crystal & system & method & remark & result \\
\hline
Mg_Ga point defect close to the interface of amorphous HfO2 on amorphous InGa3Zn2O8 & 0.5 Å from interface 2 in a-InGa3Zn2O8, coordinated by 4 O & r2SCAN & one site in one model; shallow levels aren't counted & thermodynamically stable charge state with EF at the valence band maximum of amorphous InGa3Zn2O8 1 e; thermodynamically stable charge state for EF at the a-InGa3Zn2O8 CBM -1 e \\
N-decorated O vacancy near the interface of amorphous Al2O3 on amorphous InGa3Zn2O8 & in the amorphous InGa3Zn2O8, 0.8 Å away from interface 2 & r2SCAN & one site in one model; shallow levels aren't counted; the passivant doesn't stay bonded at the defect; includes a wider rearrangement of the stack; a more oxidized form may be more stable & thermodynamically stable charge state with EF at the valence band maximum of amorphous InGa3Zn2O8 5 e \\